Calculated properties

When thermal ALD of ScSi on Sc/Si-terminated ScSi(010) (axes c < a < b) from ScCp3, then SiCl4, then H2 (doses: 10 Pa for 2 s then 100 Pa for 10 s then 100 Pa for 10 s, with 5 s purges) is calculated with a mean-field microkinetic model on optB88-vdW//rev-vdW-DF2 (worse than guessing on published processes) (remark: this model missed its lab check; the model has no silicide that is richer in Si; the precursor already loosens a ligand as it lands; the model has no sink for the precursor's carbon, so any that stays limits growth; some by-products' volatility is assumed; saturation is unsure, as dense layers rebuild the surface; no growth of ScSi, with solid C favoured; that may be false, as this functional puts deposition too far uphill), the net Sc GPC at 300 °C is 0.00 atoms/nm².